At the r²SCAN+U level, triclinic TlSnVF₆ (P1, no. 1) shows an electrons per atom (filled shells, Tl 6s) of 1.9, a band centre from the valence band top (filled shells, Tl 6s) of -3.17 eV, an electrons per atom (filled shells, Tl 6p) of 0.4, a band centre from the valence band top (filled shells, Tl 6p) of -4.66 eV, an electrons per atom (filled shells, Sn 5s) of 1.7 and a band centre from the valence band top (filled shells, Sn 5s) of -4.09 eV.

According to r²SCAN, tetragonal Ba₄Cd₃Tl (I4/mmm, no. 139) has an electrons per atom (filled shells, Tl 6p) of 3.2 and a band centre from the Fermi level (filled shells, Tl 6p) of -0.86 eV.